{"formula": "Sc2VAl3", "sg": "R-3m", "xc": "r2SCAN meta-GGA", "B0 [GPa]": 95}
{"formula": "MgSc2S4", "sg": "Fd-3m", "case": "S vacancy", "xc": "the study of a defect in DD-RSH-CAM (with r2SCAN's lattice and size correction)", "distance of the deepest charge transition level from the closer band edge, calculated with DD-RSH-CAM [eV]": 0.64, "anion vacancy donor level below the conduction band minimum (DD-RSH-CAM) [eV]": 0.64}
{"formula": "Zr6Sb2N", "sg": "C2/m", "xc": "r2SCAN meta-GGA", "elastic shear modulus [GPa]": 60, "Young's modulus E [GPa]": 155}
{"formula": "(0 1 0)-oriented Cu2MgSiSe3S surface", "sg": "Pmn2_1", "xc": "r2SCAN meta-GGA", "ionization potential (IP) [eV]": 5.16}
{"formula": "In2TeS2", "sg": "I4_1md", "xc": "r2SCAN+rVV10, without spin-orbit coupling, at 300 K", "electron effective mass for density of states calculations [m₀]": 0.24, "density of states effective mass of holes mdh [m₀]": 8.90}
{"formula": "(0 0 1)-oriented ScSb15Br48 surface", "sg": "Cm", "xc": "r2SCAN+rVV10", "surface energy [J/m^2]": 0.14}
{"formula": "Er5Si3", "sg": "P63/mcm", "xc": "r2SCAN meta-GGA", "B0 [GPa]": 81}
{"formula": "V5B6", "sg": "Cmmm", "case": "compare: mixture", "xc": "PBEsol against the same mixture relaxed again", "E(compound) − E(competing-phase mixture) in PBEsol [meV per atom]": 5}
{"formula": "Eu2Zn2As3", "sg": "C2/m", "xc": "r2SCAN+rVV10", "net magnetic moment μ [Bohr magnetons per atom]": 1.99}
{"formula": "BaPbSi2O6", "sg": "P2_1", "xc": "r2SCAN+rVV10", "crystallographic density Dx [g cm⁻³]": 5.35, "energy relative to competing phases [meV per atom]": 37, "energy of cohesion [eV atom⁻¹]": 6.03}
{"formula": "(0 4 1)-oriented KLuZnSe3 surface", "sg": "Cmcm", "xc": "r2SCAN meta-GGA", "remark": "perhaps lowered by a distortion", "surface energy [J/m^2]": 0.39}
{"formula": "A15 Zr3Au", "sg": "Pm-3n", "xc": "r2SCAN meta-GGA", "elongation of the Wulff shape": 1, "degree of flatness of the equilibrium particle shape": 1, "area-weighted mean surface energy from the Wulff construction [J/m^2]": 1.861, "ΔEf (5 nm particle) [eV atom⁻¹]": -0.079, "degree of sphericity of the equilibrium crystal habit": 0.98}
{"formula": "V2AlN", "sg": "P6_3/mmc", "xc": "r2SCAN+rVV10", "formation energy [eV atom⁻¹]": -0.93}
{"formula": "LaIrGe3", "sg": "I4mm", "xc": "r2SCAN meta-GGA", "net magnetic moment μ [Bohr magnetons per atom]": 0.00}
{"formula": "Bi3Sb", "sg": "R3m", "xc": "r2SCAN meta-GGA", "formation energy [eV atom⁻¹]": 0.00}
{"formula": "(10-11)-oriented Sb8Te9 surface", "sg": "R-3m", "xc": "r2SCAN+D4", "remark": "perhaps lowered by a distortion", "surface energy [J/m^2]": 0.36}